DFT results

Compound  Space group  System  Method  Remark  Result
rhombohedral ordered Sc0.2Ga0.4Al0.4N  R3m  -  DFT-PBE  -  conduction-band effective mass 0.23 mₑ
monoclinic ordered W0.25Mo0.75N  C2/m  -  PET-OMAD-S (machine-learned potential)  -  volume per atom 9.8 A^3/atom
orthorhombic Co3Cu3Sn2  Pmm2  uniaxial strain ε = -0.75% along [010]  MACE-MPA-0 (machine-learned potential)  -  ΔE vs. the undeformed cell 0.287 meV per atom; tension-positive uniaxial stress -0.921 GPa
trigonal C2SiTi  P3m1  -  PET-MAD-S 1.6 (machine-learned potential)  -  elastic stiffness coefficient c44 74.01 GPa; Poisson's ratio (Hill) 0.257; speed of sound (longitudinal, polycrystalline) 9.561 km/s; polycrystalline transverse sound velocity 5.470 km/s; ΘD (elastic) 798.8 K
NbMoAs2  Pmm2  +2% biaxial strain in the (010) plane  DFT-PBEsol  -  unit-cell parameter a 3.415 angstrom; b lattice parameter 3.335 angstrom; lattice parameter c 5.919 angstrom; density ρ 8.343 g/cm³; average nearest-neighbour interatomic distance 2.574 angstrom; shortest Mo–neighbor distance in the first coordination shell 2.567 angstrom
α-Zr  P63/mmc  -1.2% biaxial strain in the (0001) plane  ADP (force field)  without LO-TO splitting  ω_max(Γ) 180 cm^-1
hexagonal GeOS4V3  P-6m2  -  DFT-PBE  -  net spin moment 0.73 μB/atom
trigonal AsBGaN  P3m1  -  DFT (LDA)  -  density of states within about 0.4 eV of the Fermi energy 0.257 states/eV per atom